First-principles data

[PBEsol] tetragonal U2Pd2Sn(100) surface [P4/mbm], 11.2 Å slab: WF = 3.28 eV
[vdW-DF3-opt1] rhombohedral Ag5Al2(10-11) surface [R-3m], 10.0 Å slab (remark: doubtful: the cells may differ in a second way, such as a distortion that only some of them made, so their differences needn't come from the stated change): WF = 4.54 eV
[LDA] tetragonal MoGeSi(110) surface [P4/mmm], 9.2 Å slab: WF = 4.35 eV
[PBEsol] tetragonal AuAg4(110) surface [I4/m], 4.5 Å slab: WF = 4.27 eV
[r2SCAN] ZrS2, V substituting for Zr in a sheet, 11.1% V (remark: doubtful: the run may have ended in a false, metastable or unconverged electronic or spin state): WF = 6.44 eV
[r2SCAN] hexagonal Fe3Al2Ge(10-10) surface [P6_3/mmc], 8.4 Å slab: WF = 4.43 eV
[HSE06+D3(BJ)] tetragonal HfTaSe [P4/nmm], nanosheet, 1-layer-thick film: WF = 4.01 eV
[HSE06] HfTiNbSn, (110) film, about 12 Å thick, with Pb for the outermost Sn: WF = 4.41 eV
[r2SCAN] MoRu3Si2, (110) film, about 8 Å thick (on the ordered crystal's own axes): WF = 4.76 eV
[r2SCAN+SOC] tetragonal NbMo2(001) surface [I4/mmm], 19.1 Å slab: WF = 3.79 eV
[PBEsol] Zr4CSb2As, (11-20)-oriented film, thickness: approx. 7 Å: WF = 4.01 eV
[HSE06] TiTaAl4 [Cmcm], (010) surface, 6.1 Å film: WF = 4.25 eV